First-principles data

rhombohedral NaCa3Ta4N8 (R-3m) (+1.5% [11-20] uniaxial strain) was studied in DFT-r2SCAN, where its lattice parameter c equals 16.70 angstrom, its density equals 8.402 g/cm³, its mean nearest-neighbour distance equals 2.223 angstrom, its min. Na–1NN distance equals 2.449 angstrom, its distance from Na to its farthest first-shell neighbor equals 2.463 angstrom and its mean strain normal to the load axis equals -0.293 %. C14H18Br2At2N2 (P-1) was studied in DFT-HSE06, where its calculated band gap equals 3.42 eV. Within RPA@r2SCAN, hexagonal MgNi2Al (P6_3/mmc) is found to have an energy relative to the P4/mmm phase of 100.0 meV atom⁻¹. Within DFT-HSE06, rhombohedral BaCu2Si (R3m) is found to have an enthalpy of formation of -0.23 eV atom⁻¹. orthorhombic Ru3Pd3Al5Sn (Cmm2) (-0.5% biaxial strain parallel to (001)) was studied in PBEsol+DMFT, where its max. long-lived d moment (PM state) equals 0.038 μ_B, its largest instantaneous d-electron local moment equals 1.367 μ_B and its effective mass enhancement equals 1.049. rhombohedral V3CrN4 (R-3m) was studied in DFT-PBEsol, where its density equals 6.407 g/cm³, its mean nearest-neighbour distance equals 2.032 angstrom, its a equals 2.897 angstrom, its lattice parameter c equals 27.90 angstrom and its average of the 6 shortest interatomic distances from the V site equals 2.042 angstrom. tetragonal Mo2Re2FeCoGa2 (P-4m2) was studied in vdW-DF-cx, where its calculated band gap equals 0.00 eV. monoclinic Cu2SiS3 (Cc) was studied in DFT-r2SCAN, where its enthalpy of formation equals -0.56 eV atom⁻¹. Within HSE03, EuZnSbF (P4/nmm) is found to have a maximum local spin moment of 6.716 μ_B. trigonal Mg4BC (P-3m1) (P-3m1 ordered phase, 100% dissimilar pairs) was studied in r2SCAN+D3(BJ) (remark: doubtful: it includes the strain energy of another functional's geometry), where its enthalpy of formation equals 0.04 eV atom⁻¹. rhombohedral In6AlSb7 (R3m) (+1% [0001] uniaxial strain) was studied in PBEsol+D3, where its volume equals 33.9 Å^3/atom. hexagonal SrPdO3 (P6_3/mmc) was studied in DFT-HSE06, where its enthalpy of formation equals -1.37 eV atom⁻¹. triclinic C6H12N4O8Ge (P-1) was studied in PBEsol+D3(BJ) (remark: doubtful: it includes the strain energy of another functional's geometry), where its enthalpy of formation equals -0.40 eV atom⁻¹. Mo2N (I41/amd) (+2.4% uniaxial strain along [110]) was studied in MS1, where its DOS within ~0.2 eV of EF equals 0.658 states/eV per atom, its energy relative to the unstrained structure equals 8.008 meV atom⁻¹ and its σ (uniaxial, tension positive) equals 9.191 GPa. high-pressure clinoenstatite (magnesium metasilicate) (C2/c) was studied in DFT-HSE06, where its calculated direct band gap equals 6.790 eV. Experiment gives MgSiO3 (enstatite, Pbca) a band gap of 8.8 eV (300 K, normal-incidence specular reflectance). Within r2SCAN+SOC, orthorhombic uranium diarsenide (UAs2) (Pnma) is found to have a net spin moment of 0.63 μB per atom.